{"formula": "substitutional Li on the Zr site in amorphous Ni50Zr50", "case": "mean value over the sites sampled", "xc": "PBEsol on r2SCAN geometries", "remark": "the same calculation in r2SCAN missed its lab check; a learned potential made the glass; only 1 site gave a value; sites were chosen for an easy hop of the host's atom", "Q − Q_self for the vacancy hop, with Zr as the self-diffusing atom (barrier difference less binding) [eV]": 0.05}
{"formula": "substitutional Si on the Zr site in amorphous Ni50Zr50", "case": "mean value over the sites sampled", "xc": "PBEsol on r2SCAN geometries", "remark": "the same calculation in r2SCAN missed its lab check; a learned potential made the glass; some hops differ from the host atom's; only 1 site gave a value; sites were chosen for an easy hop of the host's atom", "Q − Q_self for the vacancy hop, with Zr as the self-diffusing atom (barrier difference less binding) [eV]": 0.32}